- monoclinic hafnium(IV) oxide, calcium substitutional on hafnium paired with a niobium substitutional on hafnium, in its lowest form at each charge: DD-r2SCAN (remark: not checked against measurements) relaxation volume (charge -1, Fermi level at the valence band top) 4.4 Å³, relaxation volume (charge -1, Fermi level at the conduction band bottom) 3.2 Å³, slope of the formation energy with tensile biaxial strain in the (001) plane (charge -1, Fermi level at the valence band top) -121 meV/%, slope of the formation energy with tensile strain under uniaxial stress along [100] (charge -1, Fermi level at the valence band top) -76 meV/%
- a free-standing (001) film of 6 cation layers cut from monoclinic (P21/c) Hf0.5Zr0.5O2, Hf and Zr in alternate planes, 2×1 cell, bare, doped with 1 Zn for Hf and 1 O vacancy per 53 Å² cell, dopants in the middle layers: r2SCAN+rVV10 (remark: not checked against measurements) mean effective coordination number of Zn 4.6, mean bond length of Zn 2.040 Å, mean Bader charge of Zn 1.34 e, shortest distance from Zn to O vacancy 2.24 Å, mean change in the bond vectors far from the dopants 0.15 Å